Computed values

cubic Sn2K2O3(110) slab by r²SCAN+rVV10 => E_surf 0.67 J m⁻²
Zr2Mo2C3 (C2/m), (31-1) surface by r²SCAN => E_surf 1.89 J m⁻²
In3CuCa2(20-1) slab (Cm) by r²SCAN => E_surf 0.62 J m⁻²
ZnNiDy4(311) slab (F-43m), spin polarization neglected by r²SCAN => E_surf 1.19 J m⁻²
Hf15SiO32(001) slab (P-4m2) by r²SCAN+rVV10 => E_surf 1.76 J m⁻²
Mg2Tb Laves phase(11-22) slab by r²SCAN => E_surf 0.96 J m⁻²
Al6Ca5O14(111) slab (Cmc21) by r²SCAN => E_surf 1.28 J m⁻²
AuScSi(10-13) slab (P-6m2) by r²SCAN => E_surf 1.47 J m⁻²
Au4NaF5(110) slab (I4/m) by r²SCAN+rVV10 (remark: perhaps lowered by a distortion) => E_surf 0.34 J m⁻²
Cr2MoV8(101) slab (C2/m) by r²SCAN => E_surf 2.70 J m⁻²
GaHf2(332) slab (I4/mcm) by r²SCAN => E_surf 2.04 J m⁻²
SnBaO3(0001) slab (R-3) by r²SCAN => E_surf 0.50 J m⁻²
cubic double perovskite MoCaBa2O6(111) slab by r²SCAN => E_surf 1.14 J m⁻²
Cu2B2TeSe3(11-1) slab (C2) by r²SCAN => E_surf 0.26 J m⁻²
Nb4GaTe4Se4(11-20) slab (R3m) by r²SCAN+rVV10 => E_surf 0.68 J m⁻²
InVTi2(001) slab (P4/mmm) by PBEsol => E_surf 1.60 J m⁻²
Pt4Cu3CaO12(100) slab (Im-3) by r²SCAN => E_surf 1.34 J m⁻²
Zr2Ru5Si3 (Cmc21), (001) surface by r²SCAN => E_surf 2.45 J m⁻²
Zr3S(111) slab (P42/n) by r²SCAN => E_surf 1.54 J m⁻²
HgIrGd2(103) slab (P4/mmm) by r²SCAN+rVV10 (remark: perhaps lowered by a distortion) => E_surf 1.20 J m⁻²
Al2ZnSe2S2(11-1) slab (C2) by r²SCAN+rVV10 (remark: may be polar) => E_surf 0.72 J m⁻²
RbHSeO3(10-1) slab (P-1) by r²SCAN => E_surf 0.16 J m⁻²
Pd7Mn3(111) slab (C2/m) by r²SCAN => E_surf 1.79 J m⁻²
C18H10O3NSF5(010) slab (P21) by r²SCAN+rVV10 => E_surf 0.13 J m⁻²